Formula & Symmetry & Theory & Remark & Result \\
\hline
HfZr$_{2}$N$_{3}$ & I4/mmm & r²SCAN+rVV10 & - & shear modulus G 163 GPa; Young's modulus E 407 GPa \\
Sc3Zr6C8 & P-31m & r2SCAN meta-GGA & - & volume per atom 14.0 Å^3/atom \\
Na$_{7}$GdBe$_{8}$GaO$_{4}$(AsO$_{4}$)$_{7}$ & C2 & r2SCAN meta-GGA & the magnetic order is undecided & maximum local magnetic moment 6.86 Bohr magnetons; μ_0M_s 0.12 T; FM stabilisation energy against the most favourable competing order 0.0 meV per magnetic atom \\
Ca2HfTiO6 & P21/c & HSE06 hybrid DFT & - & calculated bandgap energy 4.64 eV \\
CsCuHfSe$_{3}$ & P2$_{1}$/m & r²SCAN+rVV10 & - & mass per unit volume 6.27 g/cm³; energy relative to competing phases 8 meV atom⁻¹; atomisation energy per atom 4.59 eV atom⁻¹ \\
Ti$_{20}$Mo$_{4}$N$_{23}$ & P4/mmm & r2SCAN meta-GGA & - & volume per atom 9.7 Å^3/atom \\
CuTa$_{16}$Mo$_{7}$O$_{48}$ & P1 & r²SCAN+U & - & shear modulus G 84 GPa; Young's modulus E 217 GPa \\
Sc$_{3}$C$_{2}$ & C2/m & r2SCAN meta-GGA & the magnetic order is undecided & net magnetization 0.19 μB per atom \\